Formula & Space group & Case & Functional & Remark & Substitution energy [eV] \\
\hline
4H-silicon carbide & - & Al at the Si position (Al_Si) (site 2 of 2), 1 out of 16 & r²SCAN & - & 1.71 \\
tetragonal Al6Co & #139 & Au at the Co position (Au_Co), 1 out of 5 & LDA & doubtful: it includes the strain energy of another functional's geometry & 1.06 \\
triclinic AlGaIn4P6 & #1 & Mg at the In position (Mg_In) (site 1 of 4), 1 out of 16 & vdW-DF2 & doubtful: it includes the strain energy of another functional's geometry & -0.60 \\
W2GeSi3 & Cmmm & Mo substituting for W (next to 10 Si), 1 in 8 & GGA-PBEsol & - & -0.48 \\
cubic Cd3ZnO4 & #215 & Al at the Zn position (Al_Zn), 1 out of 4 & PBE+D3(BJ) & doubtful & -3.77 \\
trigonal MoNbS2Se2 & #156 & I at the S position (I_S) (next to 3 Mo), (0001)-oriented, in-plane biaxial strain of -0.8%, 1 of 8 sites doped & LDA & doubtful: it includes the strain energy of another functional's geometry & 0.74 \\
rhombohedral Zn17La2 & #166 & Hf at the La position (Hf_La), 1 out of 4 & GGA-PBEsol & - & 1.76 \\
monoclinic Ge2SiC3 & #8 & In at the Ge position (In_Ge) (3-fold site), 1 out of 12 & r²SCAN & - & 1.33 \\